Calculated properties

[r²SCAN] beta-MoGe₂ in I4/mmm: average linear thermal expansion coefficient at 1000 K = 10.2 ppm/K, average linear thermal expansion coefficient at 1300 K = 10.3 ppm/K
[r²SCAN] Zr₃O in R-3c: average linear thermal expansion coefficient at 1000 K = 7.9 ppm/K, average linear thermal expansion coefficient at 1300 K = 8.0 ppm/K
[r²SCAN] YWB4 in Pbam: average linear thermal expansion coefficient at 100 K = 1.8 ppm/K, average linear thermal expansion coefficient at 200 K = 3.7 ppm/K, average linear thermal expansion coefficient at 300 K = 5.1 ppm/K, average linear thermal expansion coefficient at 400 K = 5.9 ppm/K, average linear thermal expansion coefficient at 500 K = 6.5 ppm/K, average linear thermal expansion coefficient at 700 K = 7.0 ppm/K
[r²SCAN] Mg8Pt4B in Fd-3m: average linear thermal expansion coefficient at 1000 K = 12.2 ppm/K, average linear thermal expansion coefficient at 1300 K = 12.2 ppm/K
[r²SCAN] perovskite GaYO₃: average linear thermal expansion coefficient at 1000 K = 10.2 ppm/K, average linear thermal expansion coefficient at 1300 K = 10.3 ppm/K
[r2SCAN+U] tetragonal spinel Mn₃O₄: average linear thermal expansion coefficient at 1000 K = 8.8 ppm/K
[r²SCAN] IrF₃ in R-3c: average linear thermal expansion coefficient at 100 K = 4.4 ppm/K, average linear thermal expansion coefficient at 200 K = 8.7 ppm/K, average linear thermal expansion coefficient at 300 K = 10.8 ppm/K, average linear thermal expansion coefficient at 400 K = 11.9 ppm/K, average linear thermal expansion coefficient at 500 K = 12.4 ppm/K, average linear thermal expansion coefficient at 700 K = 13.0 ppm/K
[r²SCAN] cherepanovite (RhAs): average linear thermal expansion coefficient at 1000 K = 12.0 ppm/K
[r²SCAN] In3GaN4 in Cm: average linear thermal expansion coefficient at 1300 K = 6.2 ppm/K
[r²SCAN] CrB₄ in Pnnm: average linear thermal expansion coefficient at 100 K = 0.6 ppm/K, average linear thermal expansion coefficient at 200 K = 3.0 ppm/K, average linear thermal expansion coefficient at 300 K = 5.1 ppm/K, average linear thermal expansion coefficient at 400 K = 6.4 ppm/K, average linear thermal expansion coefficient at 500 K = 7.2 ppm/K, average linear thermal expansion coefficient at 700 K = 8.1 ppm/K
[r²SCAN] AlCr₃B₄ in Pmmm: average linear thermal expansion coefficient at 1000 K = 8.8 ppm/K, average linear thermal expansion coefficient at 1300 K = 8.8 ppm/K
[r2SCAN+rVV10] 2H-WSe₂: average linear thermal expansion coefficient at 1000 K = 8.0 ppm/K, average linear thermal expansion coefficient at 1300 K = 8.0 ppm/K
[r²SCAN] rock salt ZrC: average linear thermal expansion coefficient at 100 K = 2.2 ppm/K, average linear thermal expansion coefficient at 200 K = 4.6 ppm/K, average linear thermal expansion coefficient at 300 K = 5.8 ppm/K, average linear thermal expansion coefficient at 400 K = 6.5 ppm/K, average linear thermal expansion coefficient at 500 K = 6.8 ppm/K, average linear thermal expansion coefficient at 700 K = 7.1 ppm/K; vs lab value: linear thermal expansion coefficient = 6.82 10⁻⁶/K
[r²SCAN] hexagonal close-packed Ti: average linear thermal expansion coefficient at 100 K = 4.0 ppm/K, average linear thermal expansion coefficient at 200 K = 6.5 ppm/K, average linear thermal expansion coefficient at 300 K = 7.3 ppm/K, average linear thermal expansion coefficient at 400 K = 7.6 ppm/K, average linear thermal expansion coefficient at 500 K = 7.8 ppm/K, average linear thermal expansion coefficient at 700 K = 8.0 ppm/K; vs lab value: linear thermal expansion coefficient = 8.6 10⁻⁶/K (α (hexagonal))
[r²SCAN] CuAu-ordered Ga₂AsP: average linear thermal expansion coefficient at 1000 K = 6.8 ppm/K, average linear thermal expansion coefficient at 1300 K = 6.8 ppm/K
[r²SCAN] Ir₂Si in Pnma: average linear thermal expansion coefficient at 1000 K = 7.8 ppm/K, average linear thermal expansion coefficient at 1300 K = 7.9 ppm/K
[r2SCAN+U] V₂ZnO₄ in I4₁/a: average linear thermal expansion coefficient at 1000 K = 7.5 ppm/K, average linear thermal expansion coefficient at 1300 K = 7.7 ppm/K
[r²SCAN] BaY2ZnO5 in Pnma: average linear thermal expansion coefficient at 1000 K = 12.6 ppm/K, average linear thermal expansion coefficient at 1300 K = 12.7 ppm/K
[r²SCAN] A15 IrV₃ in Pm-3n: average linear thermal expansion coefficient at 1000 K = 6.7 ppm/K, average linear thermal expansion coefficient at 1300 K = 6.8 ppm/K
[r2SCAN+rVV10] W₂SeS₃ in P-6m2: average linear thermal expansion coefficient at 1000 K = 7.7 ppm/K, average linear thermal expansion coefficient at 1300 K = 7.8 ppm/K
[r²SCAN] Na2PtH4 in I4/mmm: average linear thermal expansion coefficient at 100 K = 24.0 ppm/K, average linear thermal expansion coefficient at 200 K = 35.0 ppm/K, average linear thermal expansion coefficient at 300 K = 41.0 ppm/K, average linear thermal expansion coefficient at 400 K = 44.0 ppm/K
[r²SCAN] B2 AlIr: average linear thermal expansion coefficient at 1000 K = 8.6 ppm/K, average linear thermal expansion coefficient at 1300 K = 8.7 ppm/K
[r²SCAN] AlZnPSe in R3m: average linear thermal expansion coefficient at 100 K = 1.8 ppm/K, average linear thermal expansion coefficient at 200 K = 4.6 ppm/K, average linear thermal expansion coefficient at 300 K = 5.7 ppm/K, average linear thermal expansion coefficient at 400 K = 6.2 ppm/K, average linear thermal expansion coefficient at 500 K = 6.5 ppm/K, average linear thermal expansion coefficient at 700 K = 6.7 ppm/K
[r²SCAN] ZnS in P3m1: average linear thermal expansion coefficient at 200 K = 5.0 ppm/K, average linear thermal expansion coefficient at 300 K = 6.3 ppm/K, average linear thermal expansion coefficient at 400 K = 6.8 ppm/K, average linear thermal expansion coefficient at 500 K = 7.1 ppm/K, average linear thermal expansion coefficient at 700 K = 7.3 ppm/K, average linear thermal expansion coefficient at 1000 K = 7.4 ppm/K; vs lab value: ZnS (sphalerite, F-43m): linear thermal expansion coefficient = 6.7 10⁻⁶/K (313 K)